Calculated properties

1. the gas-phase oxidative addition Ir(acac) + SiH2Cl2 → Ir(SiH2Cl)(acac)Cl, acac: acetylacetonate: PW6B95-D3(BJ)//ωB97X-D3(BJ) (remark: the same calculation in ωB97M-V missed its lab check on activation energies) ΔH‡(298 K) relative to separated reactants on the singlet surface -92.0 kJ mol⁻¹
2. a-InGaZnO (In:Ga:Zn = 1:3:6), Zn atom (bonded to 4 O at 1.92 to 2.12 Å), defect-free, melt-quenched sample 3: r2SCAN (remark: such values missed their lab check; a learned potential made the glass) ⁶⁷Zn quadrupole coupling C_Q (eQV_zz/h) 27.6 MHz, quadrupolar asymmetry parameter ηQ 0.56
3. Ru deposition via RuF5(g) + 5/2 SiH(CH3)3(g) → Ru(s) + 5/2 SiF(CH3)3(g) + 5/2 HF(g): optB88-vdW//rev-vdW-DF2 (remark: this method missed its lab check, putting depositions too far uphill) electronic reaction energy ΔEr -7.63 eV, Gibbs free energy change at 200 °C for gaseous reactants and products each at 1 bar -8.29 eV, Gibbs free energy change at 300 °C for gaseous reactants and products each at 1 bar -8.45 eV, Gibbs free energy change at 400 °C for gaseous reactants and products each at 1 bar -8.62 eV
4. 4H-silicon carbide (P63mc, #186), nickel interstitial (Ni_i), total spin moment of 2 μB in the +2 charge state and 1 μB in the +1 charge state, with a metastable structure in the +1 charge state: r2SCAN + one-dimensional multiphonon theory with HSE06 coupling (remark: such values missed their lab check badly, and real capture can be far faster) direct multiphonon-emission cross section for valence-band hole capture at room temperature, q = +1 9.5e-18 cm²
5. VN (vanadium nitride) (P-6m2, #187), H bound to the N vacancy, 6 V and 8 N around the H atom, energy to form the vacancy counted, H2 gas as the H source, removed N placed in a pure N reservoir: r2SCAN (remark: not checked against measurements) energy of solution ΔE_sol (ZPE not included) 3.79 eV, zero-point-corrected energy of solution ΔE_sol 3.83 eV
6. amorphous In-Ga-Zn oxide (In:Ga:Zn = 1:3:2), H atom (neighbours Ga at 1.60 Å (which has 3 O), Zn at 1.85 Å (3 O); nearest O at 2.64 and 2.65 Å) at an O vacancy holding two H (charge +1; as one H on metal and a hydroxyl; the missing O was bonded to 2 Ga and 2 Zn; nearest metals Zn at 1.7 Å, Ga at 1.9 Å, Ga at 2.3 Å, Zn at 2.5 Å and Ga at 3.4 Å): HSE06 on r2SCAN geometries (remark: not checked against measurements; a learned potential made the glass; it may ionize in a larger cell; this form is never the stable one in HSE06) ¹H isotropic hyperfine parameter a 39.7 MHz, principal value of A(¹H) with the smallest magnitude 30.7 MHz, ¹H A-tensor principal value (middle by absolute value) 32.1 MHz, A_max(¹H) (hyperfine principal value of largest magnitude) 56.3 MHz
7. HNEt2 adsorbed on bare Si(100), with buckled dimers (p(2×2)), molecularly adsorbed at 0.85 per nm²: rev-vdW-DF2//r2SCAN+rVV10 (remark: the same calculation in r2SCAN+rVV10 missed its lab check) energy of adsorption, negative when adsorption is favorable -1.83 eV
8. beta-silicon nitride, interstitial silicon (Si_i), total spin moment of 1 μB in the +3 charge state and 0 μB in the +2 charge state, with a metastable structure in the +2 charge state: DD-r2SCAN (remark: such values missed their lab check) lattice relaxation energy in charge state +3, starting from the relaxed structure of charge state +2 1.18 eV, Huang–Rhys factor in charge state +3, starting from the geometry of charge state +2 19, effective phonon energy ħΩ in charge state +3, along the +3/+2 configuration coordinate 55 meV, lattice relaxation energy in charge state +2, starting from the relaxed structure of charge state +3 1.29 eV, Huang–Rhys factor in charge state +2, starting from the geometry of charge state +3 25, effective phonon energy ħΩ in charge state +2, along the +3/+2 configuration coordinate 46 meV
9. gas-phase process SiCl2(NH3)⁻ → SiCl2⁻ + NH3 (parent anion made up of loosely bound fragments): ωB97M-V//ωB97X-D3(BJ) (remark: not checked against measurements) reaction energy for dissociation at 0 K 0.25 eV
10. aqueous half-reaction [Ru(C5H7O2)(H2O)4]²⁺ + e⁻ ⇌ [Ru(C5H7O2)(H2O)4]⁺, ligand, in any protonation state: acetylacetonate: ωB97M-V/SMD//B3LYP-D4 with no outer waters and a literature proton hydration energy (remark: this method missed its lab check; the method's mean absolute error on like measurements is 0.49 V; a structure keeps a stray imaginary mode) standard reduction potential vs. SHE 0.50 V
11. α-gold monoselenide, crystal structure from r²SCAN, cell edges b, c, a in order of increasing length: HSE06 (remark: without dispersion, so weakly bound layers or chains may lie too far apart; its Fermi surface is small, so slight doping could change this greatly) ratio λ/⟨σ⟩ of mean free path to direction-averaged conductivity (constant λ) 248 ×10⁻¹⁶ Ω m²
12. a-Ga-Zn-O (cation ratio Ga:Zn = 1:5), O atom (neighbours Zn at 1.81 Å (which has 3 O), Zn at 1.98 Å (4 O), Zn at 2.01 Å (4 O); 3.54 Å from the defect) at interstitial H (charge -1; as H on metal; nearest metals Zn at 1.6 Å, Zn at 1.8 Å, Zn at 2.6 Å, Ga at 2.9 Å and Zn at 3.2 Å): HSE06 on r2SCAN geometries (remark: such values missed their lab check; a learned potential made the glass; usually not the lowest form at this charge; the sign means little, as η is near 1) C_Q(¹⁷O) 3.34 MHz, quadrupolar asymmetry parameter ηQ 0.92
13. dissociation of adsorbed CHNH into adsorbed CNH and H on the Al/Rh-terminated RhAl(110) surface: optB88-vdW//rev-vdW-DF2 (remark: the same calculation in rev-vdW-DF2 missed its lab check) ETS − EIS, with the adsorbed reactant as initial state 1.25 eV
14. aq. reaction forming Si(OH)4 plus Ga(OH)3(H2O) from H2O plus Si(OH)3(OGa(OH)2(H2O)), undissociated solutes at 1 mol L⁻¹ in pure water, no explicit solvent molecules: LC-ωPBE-D3(BJ)/SMD//B3LYP-D4 (remark: checked against only a few measurements) Gibbs free energy change for the reaction at 25 °C 12.1 kJ mol⁻¹
15. SiF(ads) on Mo(111), surface cell area 1.2 nm²: rev-vdW-DF2 (remark: lies above a mixture of thinner and denser layers in rev-vdW-DF2) Ē_f per adsorbate (θ = 6.7 nm⁻², zero of energy: HF(g), SiH4(g), H2(g)) -2.80 eV
16. gaseous SeOCl, name: chlorooxoselenium: PBE0-D3(BJ)//ωB97X-D3(BJ) (remark: not checked against measurements; a ground state's spin is unsure) vertical detachment energy (VDE) of the anion 4.11 eV
17. gas-phase reaction Ir(EtCp)(chd) → Ir(chd) + EtCp, chd: 1,3-cyclohexadiene: PBE0-D3(BJ) (remark: not checked against measurements) bond dissociation enthalpy (BDE) at 298 K 517.6 kJ mol⁻¹, ΔS_rxn at 298 K and 1 bar 221 J/(mol K)
18. gaseous B(CF3)2⁻, triplet, anion of: bis(trifluoromethyl)boron: r2SCAN-D4//ωB97X-D3(BJ) (remark: a ground state's spin is unsure) S–T gap E_singlet − E_triplet (without ZPVE) 0.16 eV
19. the reaction AlH(CH3)2Br* + TiBr3* → Ti(CH3)Br3* + AlH(CH3)Br* on Al-terminated γ-TiAl(110): r2SCAN+rVV10//rev-vdW-DF2 (remark: the same calculation in rev-vdW-DF2 missed its lab check; a bond is so stretched that an adsorbate may be little more than its pieces; the energy of spin polarization is rev-vdW-DF2's; the path may rise further; the barrier may be far too high, as the path may not begin at the reactant's lowest pose; only an estimate, as no saddle converged; the slab's lower magnetic state isn't used) Ea relative to separately adsorbed reactants 0.37 eV
20. gas-phase reaction SiBr2Cl2 → SiBr2Cl + Cl: optB88-vdW//PBE0-D3(BJ) (remark: not checked against measurements) enthalpy change for the reaction at 298 K 417.4 kJ mol⁻¹
21. a regular Si-O bond near the interface of Si4O5N2 on Si(001), 0.7 Å into the Si from interface 1, total charge 0, reaction: Si-O + H2 → Si-H + H-O: r2SCAN (remark: one path at one site in one model; not checked against measurements) IS energy referenced to the separated reactants, neutral site and gas-phase H2 0.49 eV, apparent reaction barrier measured from the isolated neutral site and gaseous H2 1.71 eV, EFS relative to neutral site + H2(g) 0.46 eV
22. isolated slab of 3 cation layers cleaved from bulk brookite TiO2 parallel to (100), 9.2 x 5.4 x 5.1 Å reference cell for hkl, uncovered surfaces: r2SCAN+rVV10 (remark: not checked against measurements; the k-mesh can miss a band edge) depth of the bulk conduction band minimum below the higher of the two surface vacuum levels 5.48 eV, electron affinity measured from the bulk EC to the lower of the two surface vacuum levels 5.30 eV
23. an isolated pair of neutral Na and Ar atoms, lowest electronic state found, head-on collision, by centre-of-mass energy: scalar-relativistic MP2 (remark: not checked against measurements) classical turning point at 1000 eV 0.3935 Å, classical turning point at 3000 eV 0.2386 Å
24. rock salt-type Ga0.75Sc0.25N:Y (16.7% of cations), zero external stress, random alloy modelled by one Ga28Sc12Y8N48 SQS: LDA (remark: the same calculation in r2SCAN+rVV10 missed its lab check) E − Ewz 246.3 meV per formula unit
25. gaseous SiH3(iPr-amd)⁻, doublet, anion of: (N,N'-diisopropylacetamidinato)silane: ωB97X-D3(BJ) (remark: the ion is at best metastable) ZPVE 7.274 eV
26. CCHCHCCO adsorbed on the Rh (211) facet: r2SCAN+rVV10//rev-vdW-DF2 (remark: the same calculation in rev-vdW-DF2 missed its lab check; the slab's lower magnetic state isn't used) formation energy w.r.t. CH4(g) + H2O(g) + H2(g) 5.84 eV
27. dissociation of adsorbed SiH2I2 into adsorbed SiH2I and I on Cu(111): rev-vdW-DF2 (remark: it probably has a faster way to split) I-Si bond length in the transition state (breaking bond) 3.35 Å, magnitude of the TS imaginary frequency with the slab atoms held fixed 24 cm^-1, transition-state net Bader charge of the adsorbate -0.27 e, zero-point energy contribution to the forward activation barrier -0.01 eV
28. α-aluminum oxide (R-3c, #167), complex of a vacancy on the oxygen sublattice and oxygen-site fluorine (V_O–F_O), lowest formation energy configuration for each q: DD-r2SCAN (remark: not checked against measurements) trap level Et − Ev (0/-1) 8.54 eV, pressure derivative of the (0/-1) level position above the valence-band maximum 29 meV/GPa, shift per unit pressure of the (0/-1) trap depth measured from the conduction band edge, EC − ET 22 meV/GPa
29. the gas-phase reaction BH2(nPr) → BH2 + nPr: r2SCAN-D4//PBE0-D3(BJ) (remark: not checked against measurements) bond dissociation enthalpy (BDE) at 298 K 399.6 kJ mol⁻¹
30. rutile germania (P42/mnm, #136), germanium-site titanium (Ti_Ge), N↑ − N↓ equivalent to 0 μB at q = 0 and 1 μB at q = -1: r2SCAN (remark: one charge would lose its carrier to a band; such energies were too low in their lab check) E_opt (vertical), electron photoionization to the conduction band from charge -1 0.28 eV, vertical emission energy for radiative capture of a hole by the defect in charge state -1 2.23 eV
31. saturated GaN(10-10) with one Ga–OH bond per topmost Ga and one N–H bond per topmost N, band of the Ga-O stretch of OH bonded to Ga (mixed with the antisymmetric Ga-N stretch of NH bonded to three Ga; skeletal bend at NH bonded to three Ga; 6 modes per cell), cell area 1.0 nm²: r2SCAN+rVV10 harmonic vibrational frequency of the band's lowest mode 618 cm^-1, ω_harm (highest mode of the band) 648 cm^-1
32. gaseous Re(O)Me, name: methyloxorhenium: CCSD(T)//ωB97X-D3(BJ) vertical ionization energy 8.37 eV